| Compound | Space group | System | Theory | Remark | Depth of the highest filled level below the vacuum level (the lower of its 2 distinct values) [eV] | Depth of the highest filled level below the vacuum level (the higher of its 2 distinct values) [eV] |
|---|---|---|---|---|---|---|
| ZnTe(111) surface | #216 | 21.2 Å thick slab, stepped cut, 8.65 × 8.65 Å surface cell, γ = 60° | DFT (r2SCAN) | may depend on the slab's thickness; may be a surface state | 4.92 | 5.76 |